Calculated properties

When a defect pair of an Y-on-Zr substitution and a N-on-O substitution in monoclinic zirconia [P21/c, no. 14] (charge +1, spin 1/2, on the O site with 3 Zr at a mean 2.09 Å, about C1 symmetry, nucleus: O with 3 Zr at 2.08 to 2.17 Å, 2.63 Å from the atom with the most spin) is calculated with r²SCAN on HSE06 geometries, the quadrupole coupling eQVzz/h of ¹⁷O is 0.49 MHz and the net spin on the atom (in its Voronoi cell) is 0.033 electrons.